| Formula | Space group | Method | Result |
|---|---|---|---|
| Zr2FeZn3 | R-3m | DFT-r2SCAN | imaginary part of the interband dielectric function at 3 eV 12; imaginary part of the interband dielectric function at 5 eV 7.0 |
| Ba2PtGa | P21/m | DFT-r2SCAN | imaginary part of the interband dielectric function at 0.5 eV 33; imaginary part of the interband dielectric function at 0.75 eV 35; imaginary part of the interband dielectric function at 1 eV 20; imaginary part of the interband dielectric function at 1.25 eV 18; imaginary part of the interband dielectric function at 1.5 eV 15; imaginary part of the interband dielectric function at 2 eV 13 |
| IrCuZn2 | Pmmn | DFT-r2SCAN | imaginary part of the interband dielectric function at 3 eV 9.9; imaginary part of the interband dielectric function at 5 eV 7.4 |
| RhIr2Zn | C2/m | DFT-r2SCAN | imaginary part of the interband dielectric function at 0.5 eV 127; imaginary part of the interband dielectric function at 0.75 eV 92; imaginary part of the interband dielectric function at 1 eV 65; imaginary part of the interband dielectric function at 1.25 eV 58; imaginary part of the interband dielectric function at 1.5 eV 50; imaginary part of the interband dielectric function at 2 eV 29 |